DFT results

According to HSE06, LaCoNiB2 (space group I-4m2) has an E_form of -0.31 eV/atom.